First-principles data

Task: estimate the DFT-r2SCAN result for Er₂GeSi₂ in #71.
Answer: bulk modulus 87 GPa

Task: estimate the DFT-r2SCAN result for Zr₅In₃C in #193.
Answer: bulk modulus 104 GPa

Task: estimate the DFT-r2SCAN result for MoIr₂ in #71.
Answer: bulk modulus 348 GPa

Task: estimate the DFT-r2SCAN result for chalcopyrite BeGeAs₂.
Answer: bulk modulus 77 GPa

Q: What does r2SCAN+rVV10 give for InSbSe2 in R-3m?
A: The bulk modulus is 45 GPa.

Task: estimate the DFT-r2SCAN result for Fe8Co2Si in C2/m.
Answer: bulk modulus 181 GPa

Q: What does DFT-r2SCAN give for ZnAl₂GeN₄ in #121?
A: The bulk modulus is 200 GPa.

Q: What does DFT-r2SCAN give for SrV₂O₅ in #59?
A: The bulk modulus is 71 GPa.

Task: estimate the DFT-r2SCAN result for Ti6Ga2N in P-3m1.
Answer: bulk modulus 138 GPa

Q: What does DFT-r2SCAN give for YZr₃Ir₂ in #26?
A: The bulk modulus is 123 GPa.

Task: estimate the DFT-PBEsol result for Fe₄CoGe in #123.
Answer: bulk modulus 218 GPa

Task: estimate the DFT-r2SCAN result for ScTi₂Al₅ in #123.
Answer: bulk modulus 103 GPa